Calculated properties

According to DFT (LDA), the (110) orthorhombic AgHS surface (Ama2) (t_film = 10.8 Å) has a computed smallest direct gap of 1.543 eV.

According to DFT-HSE06, a neutral Ge vacancy (next to 2 Ge, 1 Mo and 5 Pt) in MoPt2Ge3 (Pmc21) (24-atom cell) has a density of states within about 0.4 eV of the Fermi level of 0.251 states/eV per atom.

At the DFT-r2SCAN level, the (110) L21 NbNi2Ga surface (t_film = 6.3 Å) shows a density of states within about 0.2 eV of the Fermi level of 0.857 states/eV per atom.

According to DFT-r2SCAN, Bi substituting for Sn (site 2 of 2) in MgHgSn2P4 (I-4) (1 in 8) has a lattice constant a of 5.934 Å, a lattice constant c of 11.62 Å, a mean distance from the doped site to its 4 nearest neighbours of 2.686 Å and a change in volume per atom of 1.455 %.

According to DFT-r2SCAN, a film with its surfaces parallel to the (001) planes of CsAgCl2 (thickness ≈ 11 Å) has a computed band gap of 3.3 eV.

According to DFT-r2SCAN, a neutral S vacancy in Sc4SeS3 (Pm-3m) (32-atom cell, from the pure elements) (remark: doubtful) has a formation energy of 4.2 eV.

According to DFT (LDA), the (001) tetragonal YCo4Sn6 surface (I-42m) (t_film = 9.3 Å) has a work function of 4.9 eV.

According to DD-r2SCANH, selenium on the silicon site in pyrite-type SiN2 (1-in-16 replacement) has a computed widest gap near the Fermi level of 3.737 eV and a computed gap between filled and empty levels of 3.737 eV.